Calculated properties

Q: What does r²SCAN give for CsNaLi2Sn2S4 (#8)?
A: The calculated VBM–CBM gap is 1.72 eV.

Task: estimate the r²SCAN result for Ta3Cr5 (#123).
Answer: min. optical phonon freq. at Γ (imag. as negative) 58.90 cm⁻¹

Task: estimate the r²SCAN result for Cd2Hg3S3Se2 (#44) (+1.2% biaxial strain in the (001) plane) (remark: without LO-TO splitting).
Answer: highest optical phonon frequency at Γ 259 cm⁻¹

Task: estimate the vdW-DF-cx result for YZrZnCd (I4/mmm).
Answer: mean atomic volume 21.4 Å³/atom

Task: estimate the LDA result for In3GaP4 (#215).
Answer: mean atomic volume 23.7 Å³/atom

Q: What does mTASK give for YZnNiSn2 (#119) (on the lattice of YZnNiGe2)?
A: The density of electronic states g(E) within roughly 0.2 eV on either side of the Fermi level is 0.178 states/eV per atom.

Q: What does HSE give for Sc3SeTe2 (#71)?
A: The compression modulus is 71 GPa.

Task: estimate the GGA-PBEsol result for Zr4FeNi (#123).
Answer: mean atomic volume 17.7 Å³/atom